Within HSE06 hybrid DFT, the H_i defect in α-quartz GeO2 (in the lowest-energy configuration along its migration path) (remark: a rival form or path lies close; not checked against measurements) is found to have an algebraically smallest eigenvalue of Pij, the elastic dipole tensor, in the +1 charge state with EF at the valence-band edge (positive if the crystal expands) of -2.0 eV, an intermediate principal component of the defect elastic dipole in charge state +1, Fermi energy at the valence-band maximum, positive for a defect that expands the host of 0.2 eV and a P1 in the +1 charge state for EF = Ev (elastic dipole principal values ordered P1 ≥ P2 ≥ P3, positive for dilatation of the crystal) of 1.7 eV.

Within DD-r2SCAN, C on O's site next to Cl on O's site in beta-Ga2O3 in C2/m (in its lowest form at each charge) (remark: not checked against measurements) is found to have an algebraically smallest eigenvalue of Pij, the elastic dipole tensor, in the +1 charge state with EF at the valence-band edge (positive if the crystal expands) of 10.6 eV, an intermediate principal component of the defect elastic dipole in charge state +1, Fermi energy at the valence-band maximum, positive for a defect that expands the host of 21.6 eV and a P1 in the +1 charge state for EF = Ev (elastic dipole principal values ordered P1 ≥ P2 ≥ P3, positive for dilatation of the crystal) of 23.4 eV.